compound & symmetry & case & method & remark & result \\
\hline
Cu3 Ge1 O5 & No. 10 & - & DFT-r2SCAN & the magnetic order is undecided & largest atomic moment 0.61 μB; magnetisation 0.00 T; lead of parallel spins over the best other order -30 meV per magnetic atom \\
La1 Se2 U1 & No. 166 & - & DFT-PBE & - & largest atomic moment 2.41 μB; magnetisation 0.00 T; size of the spin polarisation at Fermi level 0.0 %; lead of parallel spins over the best other order -6 meV per magnetic atom \\
O8 Rb1 W3 & No. 164 & - & DFT-r2SCAN & - & calculated least direct gap 0.84 eV \\
Hf1 Mo4 Sb4 & No. 87 & - & DFT-r2SCAN & - & energy of formation -0.12 eV/atom \\
Lu4Ge2O & I4/mmm & - & DFT-r2SCAN & - & density 9.89 g/cm³; cohesive energy 5.38 eV/atom; states at Fermi level 0.397 per eV per atom \\
RbHgS & C2/c & - & r2SCAN+rVV10 & - & energy of formation -0.73 eV/atom \\
Co1 F5 Li2 & No. 15 & - & DFT-r2SCAN & - & largest atomic moment 3.06 μB; magnetisation 0.00 T; lead of parallel spins over the best other order -10 meV per magnetic atom \\
Cs1 F3 Ge1 & No. 160 & compare: mixture & LDA against the same mixture & - & energy in LDA above the mixture of its competing phases 77 meV per atom \\
Al3 La1 Ni1 & No. 107 & - & DFT-r2SCAN & - & density 4.80 g/cm³; energy above competing phases 47 meV/atom; cohesive energy 4.44 eV/atom; states at Fermi level 0.52 per eV per atom \\
Ge7 Os3 & No. 229 & - & DFT-PBE & - & volume 17.0 Å³/atom \\
Br3 Cd4 Cl5 & No. 164 & - & HSEsol & - & volume 28.4 Å³/atom \\
N4 Nb3 O2 Rb1 & No. 63 & - & r2SCAN+rVV10 & - & bulk modulus 82 GPa \\